PBEsol predicts that hexagonal Zr<sub>3</sub>NiCu<sub>2</sub>Al<sub>3</sub> intermetallic in P-62m, #189 (remark: without LO-TO splitting) has a highest-frequency Γ mode without LO–TO splitting of 355 1/cm. SevenNet-0 (machine-learned potential) predicts that the (001) surface of orthorhombic YGeBi in Cmcm, #63 (12.4 Å film) has a surface energy of 0.40 J/m2. PBEsol+SOC gives the (110) surface of tetragonal CoPtNi<sub>2</sub>Al<sub>2</sub> intermetallic in P4mm, #99 (4.0 Å film) a N(E) within ~0.2 eV of E<sub>F</sub> of 0.871 states/eV per atom, a highest spin moment of any atom of 1.180 μB and a largest absolute orbital contribution to an atom's magnetic moment of 0.052 μB. PBEsol predicts that the (100) surface of monoclinic Sr<sub>2</sub>SnS<sub>3</sub> (strontium tin sulfide) in C2/c, #15 (12.6 Å film) has an EA of 1.82 eV. HSEsol gives the (001) surface of Cu3Ti-type Cu<sub>3</sub>Sn (14.3 Å film) a N(E) within ~0.2 eV of E<sub>F</sub> of 0.270 states/eV per atom. r2SCAN gives tetragonal V<sub>2</sub>MoSi (vanadium molybdenum silicide) in P4<sub>2</sub>/mmc, #131 a cell parameter a of 4.710 Å and a c of 4.839 Å. r2SCAN predicts that Cu at the Pd position (site 1 of 4) in tetragonal MnPd<sub>9</sub>Ag<sub>2</sub> intermetallic in P4/mmm, #123 (1 in 18) has a N(E) within ~0.4 eV of E<sub>F</sub> of 0.751 states/eV per atom, a spin polarization around the Fermi energy of -11.80 %, a cell spin magnetic moment of 11.57 μB and a highest spin moment of any atom of 4.216 μB. PBEsol+U gives the (11-20) surface of rhombohedral NaCrSe<sub>2</sub> (sodium chromium selenide) in R3m, #160 (9.3 Å film) a total magnetic moment per atom of 0.75 μ_B/atom.